Formula & Symmetry & Case & Theory & Remark & Surface energy σ [J/m^2] \\
\hline
Ag2CuSbTe4 & I-42m & (110) surface & DFT-r2SCAN & - & 0.25 \\
Ba24Sr11MgO36 & Pm & (021) surface & DFT-r2SCAN & - & 0.60 \\
LiAl2Te3I & Cm & (201) surface & r2SCAN+rVV10 & - & 0.42 \\
Al$_{3}$Os & #136 & (100) surface plane & r2SCAN+rVV10 & - & 2.08 \\
Ag3P2O7 & Imma & (101) surface & DFT-r2SCAN & - & 0.38 \\
Al$_{2}$CLu$_{6}$ & #225 & (331) surface plane & r2SCAN+rVV10 & - & 1.57 \\
Bi$_{3}$Sc$_{4}$Te & #194 & (10$\bar{1}$3) surface plane & r2SCAN+rVV10 & - & 1.04 \\
ordered BeGeAs$_{0.5}$P$_{1.5}$ & #5 & (111) surface plane & r2SCAN+rVV10 & may be polar & 1.38 \\
CsErFeSe3 & Cmcm & (010) surface & DFT-r2SCAN & - & 0.30 \\
Sc3SbS & C2/c & (24-1) surface & r2SCAN+rVV10 & - & 1.08 \\
ordered Sn$_{0.75}$Si$_{0.25}$ & #115 & (113) surface plane & r2SCAN+rVV10 & - & 0.85 \\
C$_{7}$GaSi$_{4}$V$_{20}$ & #35 & (110) surface plane & DFT-r2SCAN & - & 2.64 \\
MgO$_{4}$SnZn & #74 & (101) surface plane & DFT-r2SCAN & - & 1.33 \\
C$_{4}$FeK$_{2}$O$_{4}$ & #70 & (113) surface plane, non-spin-polarized & DFT-r2SCAN & - & 0.21 \\
Ba$_{6}$O$_{8}$Th & #225 & (100) surface plane & DFT-r2SCAN & - & 0.48 \\
Cu$_{6}$Ge & #166 & (10$\bar{1}$7) surface plane & DFT-r2SCAN & - & 1.36 \\